DFT results

Task: estimate the DFT-r2SCAN result for an N vacancy with 2 H atoms added near the interface between Si3N4 and Si(001) (at a depth of 3.7 Å in amorphous Si3N4 from interface 1) (remark: one site in one model; the passivant doesn't stay bonded at the defect; the defect moves or rebonds away from this site; the same calculation in HSE06 missed its lab check).
Answer: thermodynamic charge-state transition energy (+1/-1) from the top of the silicon valence band 0.42 eV

Q: What does TASK give for O interstitial near the interfaces of HfO2 on SiO2 on Si(001) (0.6 Å into Si from interface 1, upper Si(001)/SiO2 interface, 2 Si bonds at q = 0, 2 Si bonds at q = -2) (remark: one site in one model; one charge is only metastable; its rebonding leaves an atom further out short of a bond; the defect moves or rebonds away from this site; not converged with the cell's size; its depth differs with its charge; the same calculation in HSE06 missed its lab check)?
A: The thermodynamic charge-state transition energy (0/-1) from the top of the silicon valence band is 3.15 eV and the thermodynamic charge-state transition energy (0/-2) from the top of the silicon valence band is 2.13 eV.

Q: What does TASK give for a near-interface V_O at Si(001)/SiO2, interface model 2 (at a depth of 5.2 Å in amorphous SiO2 from interface 1) (remark: one site in one model; one charge is only metastable; the same calculation in HSE06 missed its lab check)?
A: The thermodynamic charge-state transition energy (+2/0) from the top of the silicon valence band is -1.01 eV and the thermodynamic charge-state transition energy (+1/0) from the top of the silicon valence band is -2.09 eV.

Q: What does TASK give for the N_2O≡Si• dangling bond with added S, near the Si4O5N2/Si(001) interface (at a depth of 4.1 Å in amorphous Si4O5N2 from interface 1) (remark: one site in one model; one charge is only metastable; a lower structure may be missing; the passivant also bonds to other atoms; its rebonding leaves an atom further out short of a bond; the same calculation in HSE06 missed its lab check)?
A: The thermodynamic charge-state transition energy (+1/-1) from the top of the silicon valence band is -0.03 eV.

Q: What does HISS give for Sb in the Si dangling-bond site backed by two Si and one O, near the interface between HfO2 and Si(001) (0.6 Å from the bottom HfO2/Si(001) interface (interface 2), on the Si side) (remark: one site in one model; one charge is only metastable; the same calculation in HSE06 missed its lab check)?
A: The thermodynamic charge-state transition energy (0/-1) from the top of the silicon valence band is 1.60 eV and the thermodynamic charge-state transition energy (0/-2) from the top of the silicon valence band is 1.50 eV.

Task: estimate the DFT-HSE06 result for H interstitial near the interfaces of Hf0.5Zr0.5O2 on SiO2 on Si(001) (3.1 Å into the amorphous Hf0.5Zr0.5O2 from interface 2, the first interface of SiO2 with Hf0.5Zr0.5O2, bonded to 1 O at charge +1, bonded to 2 Hf + 1 Zr at charge -1) (remark: one site in one model; one charge is only metastable; the glass itself may hold the carrier; this method missed its lab check).
Answer: thermodynamic charge-state transition energy (+1/-1) from the top of the silicon valence band 1.14 eV, thermodynamic transition level (+1/-1), energy below the conduction band minimum of Si -0.02 eV, thermodynamic transition level ε(+1/-1) relative to the valence band maximum of amorphous SiO2 4.62 eV, (+1/-1) charge transition level below the CBM of amorphous SiO2 2.85 eV, thermodynamic transition level ε(+1/-1) relative to the valence band maximum of amorphous Hf0.5Zr0.5O2 4.29 eV and (+1/-1) charge transition level below the CBM of amorphous Hf0.5Zr0.5O2 1.02 eV

Q: What does TASK give for a near-interfacial V_Si center in a Si2N2O-on-Si(001) stack (located in Si, interface 1 at a distance of 3.5 Å) (remark: one site in one model; one charge is only metastable; a broken-symmetry spin state; the same calculation in HSE06 missed its lab check)?
A: The thermodynamic charge-state transition energy (+1/0) from the top of the silicon valence band is -0.21 eV.

Q: What does DFT-r2SCAN give for a near-interface V_Si in the ZrO2/SiO2/Si(001) gate stack (4-fold Si-coordinated site in Si, 7.2 Å away from interface 1, where the upper Si(001) face meets SiO2) (remark: one site in one model; a nearby site is lower; a lower state of another sort isn't counted; the defect moves or rebonds away from this site; the same calculation in HSE06 missed its lab check)?
A: The thermodynamic charge-state transition energy (0/-1) from the top of the silicon valence band is 0.36 eV.